Compound, System, Method, Remark, Binding energy per atom relative to isolated adatoms (positive = bound) [eV], "Reaction energy for cluster(N) → cluster(N−1) + isolated adatom, all adsorbed [eV]", Formation energy per atom with respect to bulk metal [eV], "per-atom atomization energy of the supported cluster, to free atoms and the bare surface [eV]"
2-atom Ag cluster on the TiN(111) surface terminated with a monolayer of O substituting for the next N layer, "most stable cluster geometry obtained, surface reaction not included", DFT (PBEsol), the same calculation in r2SCAN+rVV10 missed its lab check; an idealized termination, 0.14, 0.28, 1.84, 1.24